Simulation summary

IrF4 (Fdd2) was studied in r²SCAN, where its cell volume per atom equals 12.8 A^3/atom.
Within r2SCAN+rVV10, Rh3Zn5 (Im-3m) is found to have a cell volume per atom of 13.2 A^3/atom.